| Crystal | Space group | Theory | ρ_calc [g/cc] | Formation energy ΔEcp relative to the most competing phases [meV/atom] | Atomization energy per atom [eV per atom] | DOS at the Fermi level [per eV per atom] |
|---|---|---|---|---|---|---|
| Cd1 Pd2 Ti6 | I4/mmm | r2SCAN meta-GGA | 6.77 | 14 | 4.47 | 0.69 |